[r²SCAN with half a core hole] InGaZnO4 with an amorphous structure, O atom (neighbours Ga at 1.91 Å (which has 4 O), Ga at 1.94 Å (4 O), In at 2.20 Å (5 O), Zn at 2.24 Å (4 O); 3.59 Å from the defect) at an O vacancy (charge 0; the missing O was bonded to 1 In, 1 Ga and 2 Zn; nearest metals Ga at 1.7 Å, Zn at 1.8 Å, Zn at 2.3 Å, In at 2.4 Å and Zn at 3.2 Å), 1 eV broadening, energies calibrated against the measured ZnO peak (remark: not checked against measurements; a learned potential made the glass): O K-edge absorption intensity at the top of peak 1 of 3 (as a cross section) = 1.37 Mb, O K-edge XANES peak height (absolute cross section, 2nd of 3 peaks) = 1.18 Mb, photoabsorption cross-section σ at the 3rd of 3 O K-edge peaks = 0.48 Mb